First-principles data

Within r2SCAN+D3(BJ)-ATM, a free-standing 2D crystal of Bi2OS2 is found to have an IP of 5.54 eV.
Within HISS+SOC, a Cd3Mg2STe4(010) slab in Cm (slab thickness = 9.0 Å) is found to have an IP of 6.19 eV.